BEEF-vdW on rev-vdW-DF2 geometries predicts that an ordered monolayer of the carboxylic acid C12H24O3 (R-COOH → RCOO* + ½ H2, R = 11-hydroxyundecyl) on adsorbate-free Mo(110) surface (remark: this kind of calculation missed its lab check; at one density or more, a carboxylate has bent over, and binds through its carbon too) has a most stable coverage by energy per molecule (among 3.58, 4.09 and 4.77) of 3.58 molecules/nm².

BEEF-vdW on rev-vdW-DF2 geometries gives an ordered monolayer of the phosphonic acid C4H11O3P (R-PO(OH)2 → RPO3H* + ½ H2, R = butyl) on bare Cu(100) (remark: this kind of calculation missed its lab check; at one density or more, a proton has passed between the heads, so the equation gives their average form) a most stable coverage by energy per molecule (among 3.94, 4.51 and 5.26) of 4.51 molecules/nm².

r2SCAN+rVV10 on rev-vdW-DF2 geometries predicts that an ordered monolayer of the sulfonic acid C6H6O3S (R-SO3H → RSO3* + H*, R = phenyl, H* on a surface anion) on bare α-Al2O3(0001) (remark: this kind of calculation missed its lab check; at one density or more, includes a rearrangement of the surface) has a most stable coverage by energy per molecule (among 2.56, 3.41 and 5.11) of 2.56 molecules/nm².

optB88-vdW on rev-vdW-DF2 geometries gives an ordered monolayer of the carboxylic acid C12H22O2 (R-COOH → RCOO* + H*, R = undec-10-enyl, H* on a surface anion) on pristine (-111) facet of monoclinic-phase HfO2 (remark: this kind of calculation missed its lab check) a more stable of the coverages 2.29 and 4.58 by energy per molecule of 2.29 molecules/nm².